Calculated properties

PBEsol with spin–orbit coupling + Landauer transport predicts that the interface joining the (111) face of fcc aluminum to the (110) face of CsCl-type IrAl (listed from the bottom up, matched at 13:7 surface cells, strained by up to 1.1%, close-packed rows parallel) (remark: the same calculation in r2SCAN missed its lab check on sharp joins of pure metals; an idealized interface) has a RA product of 3.65 fΩ m², an electron reflection coefficient R (mean), bottom Al side incidence of 88.2 %, a mean electron reflection probability for incidence from the upper IrAl of 40.1 % and a G/A (Landauer) of 0.1756 ×10¹⁵ S/m².
PBEsol + Landauer transport predicts that the Σ17 (334)[1-10] symmetric tilt grain boundary in bcc Mo (remark: the same calculation in r2SCAN missed its lab check) has a RA product of 0.701 fΩ m², a mean reflection coefficient for electrons of 46.7 % and a G/A (Landauer) of 0.6662 ×10¹⁵ S/m².
PBEsol + Landauer transport gives the Σ37 (750)[001] symmetric tilt grain boundary in bcc W (remark: the same calculation in r2SCAN missed its lab check) a RA product of 1.13 fΩ m², a mean reflection coefficient for electrons of 50.5 % and a G/A (Landauer) of 0.4482 ×10¹⁵ S/m².
r²SCAN + Landauer transport predicts that the asymmetric 27.8° grain boundary (2 -8 7)/(-10 4 1) (Σ13) in fcc Ir (remark: this method missed its lab check) has a RA product of 0.549 fΩ m², an electron reflection coefficient R (mean), (2 8̄ 7) side incidence of 52.1 %, an electron reflection coefficient R (mean), (1̄0 4 1) side incidence of 53.1 % and a G/A (Landauer) of 0.9573 ×10¹⁵ S/m².
r²SCAN + Landauer transport gives the bcc Mo(110) / Mo-terminated W5Si3-type Mo5Si3(110) junction (listed from the bottom up, matched at 18:4 surface cells, strained by up to 1.8%, each crystal's close-packed rows turned from the last one's by 7°) (remark: this method missed its lab check on sharp joins of pure metals; an idealized interface; may not be converged) a RA product of 2.65 fΩ m², an electron reflection coefficient R (mean), bottom Mo side incidence of 78.7 %, a mean electron reflection probability for incidence from the upper Mo₅Si₃ of 49.4 % and a G/A (Landauer) of 0.2415 ×10¹⁵ S/m².
r²SCAN + Landauer transport predicts that the Σ33 (225)[1-10] symmetric tilt grain boundary in fcc Au (remark: this method missed its lab check; may include another fault beside the boundary; a lower structure may exist; may depend on the cell's size; the boundary changed form in its last relaxation) has a RA product of 0.137 fΩ m², a mean reflection coefficient for electrons of 10.7 % and a G/A (Landauer) of 0.7800 ×10¹⁵ S/m².
LAK + Landauer transport predicts that the asymmetric 43.1° grain boundary (3 -15 5)/(13 -9 3) (Σ37) in fcc Cu (remark: the same calculation in r2SCAN missed its lab check) has a RA product of 0.211 fΩ m², an electron reflection coefficient R (mean), (3 1̄5 5) side incidence of 18.8 %, an electron reflection coefficient R (mean), (13 9̄ 3) side incidence of 20.0 % and a G/A (Landauer) of 0.9195 ×10¹⁵ S/m².
LAK + Landauer transport predicts that the Σ3 (111)[1-10] symmetric tilt grain boundary in rock-salt TiC (remark: the same calculation in r2SCAN missed its lab check on pure metals' clean boundaries) has a RA product of 4.27 fΩ m², a mean reflection coefficient for electrons of 59.0 % and a G/A (Landauer) of 0.1383 ×10¹⁵ S/m².
LAK + Landauer transport gives the fcc Cu(111) / 2 atomic planes of bcc W(110) / fcc Cu(111) junction (listed from the bottom up, matched at 9:7:9 surface cells, strained by up to 1.7%, each crystal's close-packed rows turned from the last one's by 7° then 7°, the two leads aligned) (remark: the same calculation in r2SCAN missed its lab check on sharp joins of pure metals; an idealized interface) a RA product of 0.846 fΩ m², a mean reflection coefficient for electrons of 48.5 % and a G/A (Landauer) of 0.5735 ×10¹⁵ S/m².
PBEsol + Landauer transport gives the (415̄4) twin interface in WC-type TaN (remark: the same calculation in r2SCAN missed its lab check on pure metals' clean boundaries; a lower structure may exist; sensitive to the cell, as the crystal has few channels) a RA product of 46.8 fΩ m², a mean reflection coefficient for electrons of 65.9 % and a G/A (Landauer) of 0.01409 ×10¹⁵ S/m².
PBEsol + Landauer transport gives the bcc Mo(110) / CrB-type ZrAl(001) junction (listed from the bottom up, matched at 14:5 surface cells, strained by up to 2.1%, each crystal's close-packed rows turned from the last one's by 7°) (remark: the same calculation in r2SCAN missed its lab check on sharp joins of pure metals; an idealized interface; a lower structure may exist) a RA product of 2.22 fΩ m², an electron reflection coefficient R (mean), bottom Mo side incidence of 78.3 %, a mean electron reflection probability for incidence from the upper ZrAl of 40.7 % and a G/A (Landauer) of 0.2682 ×10¹⁵ S/m².
r²SCAN + Landauer transport predicts that two hcp ruthenium(0001) electrodes joined by 3.5 chlorine atoms per square nanometre (listed from the bottom up, close-packed rows parallel) (remark: this method missed its lab check on sharp joins of pure metals; an idealized interface; a lower structure may exist) has a RA product of 0.396 fΩ m², a mean reflection coefficient for electrons of 40.2 % and a G/A (Landauer) of 1.015 ×10¹⁵ S/m².
PBEsol with spin–orbit coupling + Landauer transport predicts that the Σ5 (210)[001] symmetric tilt grain boundary in rock-salt HfN (remark: the same calculation in r2SCAN missed its lab check on pure metals' clean boundaries) has a RA product of 0.925 fΩ m², a mean reflection coefficient for electrons of 50.4 % and a G/A (Landauer) of 0.5446 ×10¹⁵ S/m².
r²SCAN + Landauer transport gives the Σ5 (310)[001] symmetric tilt grain boundary in CsCl-type RhAl (remark: this method missed its lab check on pure metals' clean boundaries) a RA product of 2.05 fΩ m², a mean reflection coefficient for electrons of 48.1 % and a G/A (Landauer) of 0.2349 ×10¹⁵ S/m².
LAK + Landauer transport gives the Ta/Ru interface with (110)_bcc ∥ (0001)_hcp (the lowest in energy of 3 small samples, listed from the bottom up, matched at 9:11 surface cells, strained by up to 0.1%, each crystal's close-packed rows turned from the last one's by 5°, with about 25% of the atoms exchanged at random between the two interfacial planes) (remark: the same calculation in r2SCAN missed its lab check on sharp joins of pure metals; the mixing is imposed, and needn't be stable) a RA product of 0.912 fΩ m², an electron reflection coefficient R (mean), bottom Ta side incidence of 59.4 %, a mean electron reflectivity seen from the upper Ru of 61.0 % and a G/A (Landauer) of 0.6602 ×10¹⁵ S/m².
LAK + Landauer transport predicts that the interface joining the (111) face of fcc iridium to the (110) face of CsCl-type RuAl (listed from the bottom up, matched at 15:8 surface cells, strained by up to 1.7%, close-packed rows parallel) (remark: the same calculation in r2SCAN missed its lab check on sharp joins of pure metals; an idealized interface) has a RA product of 1.25 fΩ m², an electron reflection coefficient R (mean), bottom Ir side incidence of 71.0 %, a mean electron reflection probability for incidence from the upper RuAl of 60.9 % and a G/A (Landauer) of 0.5282 ×10¹⁵ S/m².